r²SCAN gives NiPdTe2 [P-1] a spectral width of the hyperbolic regime of 0.00 eV and an average interband ε₂ between 800 and 2500 nm of 35.
r²SCAN gives Ca1 Pt1 Sc1 [P4/nmm] a number of 3d electrons per scandium atom in filled states of 1.9, an EF-referenced center of mass of the occupied Sc 3d partial DOS of -2.46 eV, a number of 5d electrons per platinum atom in filled states of 9.2 and an EF-referenced center of mass of the occupied Pt 5d partial DOS of -3.69 eV.
r²SCAN predicts that Bi3 P1 Zr5 [P63/mcm] has an enthalpy of formation of -0.73 eV atom⁻¹.
r²SCAN predicts that As2 N1 Zr6 [C2/m] has a stiffness coefficient c44 of 89.2 GPa, a stiffness coefficient c55 of 75.3 GPa, a stiffness coefficient c66 of 93.0 GPa, a stiffness coefficient c15 of 7.3 GPa, a stiffness coefficient c25 of 0.1 GPa and a stiffness coefficient c35 of -5.1 GPa.
r²SCAN gives C2 S1 Sn1 Ti4 [P-6m2] a stiffness coefficient c11 of 295 GPa, a stiffness coefficient c12 of 85.8 GPa, a stiffness coefficient c13 of 91.9 GPa, a stiffness coefficient c33 of 314 GPa and a stiffness coefficient c44 of 122 GPa.
r²SCAN+U predicts that Li4 Mn3 O16 P4 Sn1 [Pm] has a dNN(P–O) of 1.52 angstrom, a dNN(Li–O) of 2.04 angstrom, a dNN(Mn–O) of 2.10 angstrom and a dNN(Sn–O) of 2.23 angstrom.
r²SCAN predicts that Sc3RuRh2 [P4/mmm] has an unscreened Drude ħω_p of 5.14 eV, a lowest volume plasmon energy Ep of 10.90 eV, a plasmonic figure of merit −ε′/ε″ at 633 nm of 0.40, a solar energy absorption of an opaque layer of 41 %, a luminous transmittance T_lum for a 10 nm thin film of 43 % and a spectral width of the hyperbolic regime of 0.00 eV.
r²SCAN + spin-orbit coupling gives Ba1 O6 Pd1 U1 [P-31c] a SOC-induced valence-band spin splitting of 0.00 meV, a valence-band spin-splitting coefficient α of 0.00 eV Å, a CB spin splitting of 0.00 meV and a conduction band spin splitting parameter αc of 0.00 eV Å.